DFT results

At the DFT (LDA) level, TiNbAu8 (P4/m) shows a magnetic moment of 0.0 μB/atom.
According to DFT (r2SCAN), a vanadium substitutional on aluminum in chalcopyrite CuAlS2 (#122) (1 out of 8) has a net spin moment of the cell of 2 μB and a largest spin moment on one atom of 1.804 μB.
At the DFT (PBEsol) level, Sm2S3 (#62) shows a density of states within about 0.4 eV of the Fermi level of 2.832 states/eV per atom, a spin polarisation near the Fermi level of 95.69 % and a largest spin moment on one atom of 5.256 μB.
According to DFT (r2SCAN), the (100) surface of Ru2CuAl3 (P4/nmm) (10.6 Å film) has a mean distance to the nearest neighbour of 2.516 Å, a distance between the film's outermost nuclei of 8.593 Å and a shortest distance between two atoms of 2.441 Å.